First-principles data

[optB88-vdW//rev-vdW-DF2] Mo(CO)₆* + O* → Mo(CO)₅* + CO₂* step on the (321) surface of Mo (remark: this method puts whole depositions too far uphill): reaction energy at infinite separation of the adsorbed species = 0.21 eV
[HSE06 + Boltzmann transport with a constant mean free path] LiMo6S8 (R-3), r2SCAN structure (remark: not checked against measurements): transverse orbital magnetoresistance Δρ/ρ at Bλ = 100 T nm (averaged over three axes) = 2.4 %, transverse orbital magnetoresistance Δρ/ρ at Bλ = 1000 T nm (averaged over three axes) = 48 %, orbital magnetoresistance with field parallel to current (average of three axes, B times mean free path = 100 T nm) = 1.6 %, orbital magnetoresistance with field parallel to current (average of three axes, B times mean free path = 1000 T nm) = 31 %
[PBEsol on HSE06 geometries] 3C-SiC (F-43m), vacancy of C next to a vacancy of Si, 3C polytype, charge +1, spin 3/2, about C3v symmetry, nucleus: C with 4 Si at 1.88 to 1.89 Å, 2.92 Å from the atom with the most spin, mean of 6 alike (remark: a state with opposed spins is lower; not HSE06's ground state): carbon-13 contact hyperfine coupling = 4.85 MHz, axial component b of the carbon-13 hyperfine tensor (A∥ = a + 2b) = 1.75 MHz, Voronoi spin population of the atom = 0.049 electrons
[HSE06 on r²SCAN geometries] amorphous In-Ga-Zn oxide (In:Ga:Zn = 2:1:1), O atom (bonded to 2 In and 1 Ga; 2.63 Å from the defect) at an O vacancy holding one H (charge +1; as H on metal; the missing O was bonded to 3 In and 1 Zn; nearest metals In at 1.9 Å, In at 2.2 Å, In at 2.3 Å, Ga at 3.5 Å and Zn at 3.5 Å) (remark: such values missed their lab check; a learned potential made the glass; includes a lasting rearrangement of the glass): C_Q(¹⁷O) = 5.35 MHz
[PBEsol ΔSCF on r²SCAN+rVV10 geometries] bare β-Ga2O3(010), C atom (in C5HF6O2; bonded to 3 F and C; C-F 1.31 to 1.42 Å, C-C 1.57 Å) of reacted hexafluoroacetylacetone (enol) (split into C5HF6O2 (on Ga and O) and H (on O)), coverage 0.73 per nm² (remark: its lab check passed, but had no case like this; the surface is metastable, as it has a lower form; other products may be lower; less sure, as electrons probably drifted into a level that the hole pulls down): C 1s core-electron binding energy (CEBE) from the adsorbate-free substrate's vacuum level on a scale anchored to one measured line = 297.87 eV
[harmonic transition-state theory on r²SCAN+rVV10//rev-vdW-DF2] reaction Al(N(CH3)2)2(dmap)* → Al(N(CH3)2)2* + dmap* on Al/Ni-terminated NiAl(110), dmap: 1-dimethylamino-2-propoxide (remark: the same calculation in rev-vdW-DF2 missed its lab check on barriers): 200 °C forward rate constant, log10(k/s⁻¹) = 1.9, 300 °C forward rate constant, log10(k/s⁻¹) = 4.0, 400 °C forward rate constant, log10(k/s⁻¹) = 5.5, common logarithm of the rate constant of the back reaction in s⁻¹ per site, at 300 °C and unit coverages = 6.2, log10 of the reaction probability per incident gas molecule at 300 °C = 0.0
[RPBE on rescaled rev-vdW-DF2 geometries] Nb substituting for one Al atom at a depth of 2.2 Å in Al/Ir-terminated IrAl(110) (remark: the same calculation in rev-vdW-DF2 missed its lab check on pure metals): E_f(Nb_Al) with respect to solid Nb and Al = 0.90 eV, energy of segregation from the corresponding site 4.4 Å deep to this site (negative if favorable) = -0.64 eV
[LDA on r²SCAN geometries] Ru (P6₃/mmc, No. 194), I2 stacking fault on (0001), εxx = εyy = +2%, with x and y in the plane (remark: not checked against measurements): fault energy per unit area = 746 mJ/m²
[CCSD(T)//ωB97X-D3(BJ)] gas-phase ion-pair formation e⁻ + BCl2(OMe) → BCl2⁺ + OCH3⁻ + e⁻ (remark: not checked against measurements): reaction threshold energy from thermochemistry at 0 K = 11.66 eV
[RPBE] interfacial Zn in the Cu(111)/Ti-TiN(111) coincidence interface (Ti-terminated TiN), one impurity atom per 0.66 nm², near-coincidence match of 4:3 surface cells, in-plane rotation 30°, misfit accommodated by straining TiN -2.4% and -2.4% (remark: the same calculation in r2SCAN missed its lab check; an idealized interface, with no sites tried inside the TiN; the conductor would break within itself first): ΔW_sep per solute atom (Rice-Wang), solute on the Cu fracture surface, negative for embrittlement = -0.13 eV
[CCSD(T)//ωB97X-D3(BJ)] gaseous IrI3, name: iridium triiodide (remark: not checked against measurements; a ground state's spin is unsure): adiabatic ionization energy = 8.10 eV, EA_adiab = 3.61 eV
[HSE06+rVV10 on r²SCAN+rVV10 geometries] lone nickel (Ni) atom on free-standing pristine monolayer 1H-MoS₂, lattice stretched 2% in both in-plane directions, adsorbed state, 81-atom supercell of the sheet: highest occupied eigenvalue aligned to the electrostatic vacuum potential on the atom's side = -6.06 eV, E_LUMO vs. vacuum level on the side with the atom = -4.48 eV